Computed values

orthorhombic TaNi5 [Cmmm] by PBEsol -> formation energy -0.25 eV per atom
cubic Cs3SO4F [P-43m] by DD-RSH-CAM -> calculated band gap 9.22 eV
tetragonal BePbZn2S4 [I-42m], lattice fixed to that of BeHgZn2S4 by r2SCAN (remark: without LO-TO splitting) -> highest zone-center phonon frequency 575 cm⁻¹
rhombohedral MoI6 [R-3], P = 8 GPa by LDA -> volume 27.2 Å³ per atom
rhombohedral MgCdZn3S5 [R3m], under biaxial strain of -1% in the (0001) plane by PBEsol (remark: without LO-TO splitting) -> highest zone-center phonon frequency 398 cm⁻¹
tetragonal LiCuAl2Se4 [I-4] by r2SCAN -> mean electron effective mass 0.20 electron masses
rhombohedral Ti3In2 [R-3m] by PET-OMat-S (machine-learned potential) -> shear modulus (Hill average) 34.59 GPa, Young's modulus (Hill average) 92.55 GPa, elastic constant C11 168.8 GPa, elastic constant C12 77.44 GPa, elastic constant C13 53.53 GPa, elastic constant C33 153.9 GPa
hexagonal ScAuSn [P6_3mc] by WC -> density of states within about 0.2 eV of the Fermi level 0.248 states/eV per atom
rhombohedral Cs3PS3 [R3m] by B1WC -> calculated smallest direct gap 3.527 eV
Zr3Ni [P4/mmm] by PBEsol -> resistivity times mean free path, ρλ (mean over directions) 11.95 10⁻¹⁶ Ω m², resistivity times mean free path, ρλ (in the basal plane) 11.82 10⁻¹⁶ Ω m², resistivity times mean free path, ρλ (along c) 12.22 10⁻¹⁶ Ω m², Poisson's ratio (Hill average) 0.328, longitudinal speed of sound in a polycrystal 4.999 km/s, transverse speed of sound in a polycrystal 2.532 km/s
MgMn2Au2Sn [Imm2] by N12 (remark: not the ground state; doubtful: it relaxed to a cell whose proportions differ from the given one's by over 8%) -> formation energy 0.09 eV per atom
tetragonal YZr2Al [P4/mmm] by HSE12 (remark: doubtful) -> mean Fermi velocity 3.072 10⁵ m/s